Formula	Space group	System	Functional	Remark	Result
clean rhodium (111) surface	-	ordered monolayer of the carboxylic acid C12H24O3 (R-COOH → RCOO* + ½ H2, R = 11-hydroxyundecyl), Γ = 4.02 molecules nm⁻², 1/cell	optB88-vdW on rev-vdW-DF2 geometries	not checked against measurements; noisy by about 0.05 eV	bare-substrate work function 5.46 eV
gaseous PdCp(OH)	-	name: (cyclopentadienyl)(hydroxo)palladium	G0W0@ωB97X-D3(BJ)//ωB97X-D3(BJ)	not checked against measurements; a ground state's spin is unsure	ionization energy of occupied level 1, counted from the highest, degenerate levels grouped 7.8 eV; ionization energy of occupied level 2, counted from the highest, degenerate levels grouped 9.0 eV; ionization energy of occupied level 3, counted from the highest, degenerate levels grouped 9.0 eV; ionization energy of occupied level 4, counted from the highest, degenerate levels grouped 9.8 eV; ionization energy of occupied level 5, counted from the highest, degenerate levels grouped 9.8 eV; ionization energy of occupied level 6, counted from the highest, degenerate levels grouped 10.0 eV
clean Si(111) 2×2, adatom/rest-atom reconstructed	-	surface Si atom (bonded to 4 Si, and to O of the adsorbate; 0.2 Å above the adsorbate-free surface's top heavy atom) beside intact adsorbed acetylacetone (enol), at a coverage of 0.65/nm²	HSE06 ΔSCF on r2SCAN+rVV10 geometries	the real surface's full reconstruction is left out; at best metastable, as a reacted form is lower	Si 2p3/2 binding energy (referenced to the vacuum level of the adsorbate-free surface, calibrated to one measured line) 105.11 eV; Si 2p3/2 core-level shift with respect to the substrate line 1.01 eV
amorphous Ga-Zn mixed oxide with a molar Ga-to-Zn ratio of 1:1	-	36 Ga atoms, pristine, quenched model 8	r2SCAN with semicore states	such values missed their lab check; a learned potential made the glass	site-averaged absolute value of C_Q for ⁷¹Ga (all Ga sites) 15.2 MHz; mean absolute ⁷¹Ga quadrupolar coupling constant C_Q over the 28 sites coordinated by 4 O atoms 15.1 MHz; mean absolute ⁷¹Ga quadrupolar coupling constant C_Q over the 8 sites coordinated by 5 O atoms 15.4 MHz
polar orthorhombic (Pca21) HfO2 with Al on 12.5% of the cation sites and Mo on 6.25% of the cation sites	-	stress-free, one quasi-random Hf26Al4Mo2O64 cell, single domain, axis 1 the long one and 3 along the polarization as counted from fluorite	r2SCAN+rVV10	not checked against measurements	effective piezoelectric coefficient d33,f of a clamped film along c -5.36 pm/V
amorphous In-Zn mixed oxide with a molar In-to-Zn ratio of 2:1	-	O atom (bonded to 2 In and 2 Zn; 2.05 Å from the defect) at interstitial H (charge -1; as a hydroxyl; nearest metals Zn at 2.3 Å, Zn at 2.4 Å, Zn at 2.7 Å, In at 2.7 Å and In at 3.0 Å)	r2SCAN	such values missed their lab check; a learned potential made the glass; it may ionize in a larger cell; metals trap two of the electrons, and in HSE06 such forms are almost never as stable as charge +1; the sign means little, as η is near 1	NQCC C_Q for ¹⁷O -2.00 MHz; asymmetry parameter of the nuclear quadrupole interaction 0.92
breaking of the Nb-O bond in a cluster model of Nb2O5, NbO(OH)2-ONbO(OH)2, on reaction with OH⁻ in the aqueous phase	-	hydrolytic pathway, 1 M etchant, 3 added explicit waters	r2SCAN-D4/SMD//B3LYP-D4	this method missed its lab check; rough, as its top isn't a saddle; the metal has fewer neighbors than in many solids, so may react far more easily than its film; the metal may hold too few waters; ωB97M-V's barriers on metals are below measured ones; forms with a further bridge, which can be much lower, were left out	activation free energy at 25 °C (largest rise from the reactants or any earlier minimum) 28.3 kJ mol⁻¹; per-bond log10 TST rate (rate in s⁻¹) for 1 M etchant at T = 25 °C 7.8
rutile TiO2	P42/mnm	F on O's site next to Mg on Ti's site, charge 0, spin 1/2, about C1 symmetry, nucleus: O with 1 Mg at 2.06 Å and 2 Ti at 2.06 to 2.11 Å, with the most spin	HSE06	this charge is never the stable one	¹⁷O isotropic hyperfine coupling constant -49.0 MHz; anisotropic ¹⁷O hyperfine coupling constant b (A∥ = a + 2b) -130 MHz; nuclear quadrupole coupling constant of ¹⁷O -14.7 MHz; nuclear quadrupole coupling asymmetry η 0.19; Voronoi spin population of the atom 0.883 electrons; atomic s spin population ρ_s (PAW sphere) 0.013 electrons
reaction Ru(chd)(CO)3* → Ru(cyclo[CH2CHCHCHCHCH])(CO)3* + H* on Al-terminated RuAl(100) precovered with 14.9 Al per nm²	-	1.61 nm² cell, chd: 1,3-cyclohexadiene	rev-vdW-DF2	this method missed its lab check on clean surfaces' barriers; the layer is metastable; it binds differently on the clean surface	ΔΔE_TS (covered − clean, each vs. gas phase) 1.16 eV
amorphous In-Ga-Zn oxide (In:Ga:Zn = 1:3:6)	-	interstitial H (charge 0; as H on metal; nearest metals Zn at 1.8 Å, Zn at 1.8 Å, Ga at 2.4 Å, Ga at 2.7 Å and Zn at 3.0 Å)	HSE06	not checked against measurements; a learned potential made the glass; the structure isn't a minimum in HSE06	½[ε(q+1/q) − ε(q/q−1)], positive if this form is never stable, counting only the hydride at -1 2.40 eV
hydroxylated m-HfO2(-111) with terminal and bridging OH coverages of 2.3 and 2.3 nm⁻²	-	C atom (bonded to O and 3 C) of intact adsorbed tBuOH, at a coverage of 0.76/nm²	HSE06 ΔSCF on r2SCAN+rVV10 geometries	not checked against measurements	core-level C 1s binding-energy shift (relative to C bonded to O and 3 C in gaseous tBuOH) -0.27 eV
monoclinic (P21/c) ZrO2 with Ge on 6.25% of the cation sites and Ti on 6.25% of the cation sites	-	stress-free, one quasi-random Zr28Ge2Ti2O64 cell	r2SCAN	-	average clamped static dielectric constant 22.2; smallest principal component of the clamped static dielectric tensor 17.9; middle eigenvalue of the static dielectric tensor at fixed strain 23.3; largest principal low-frequency dielectric constant, clamped (fixed strain) 25.3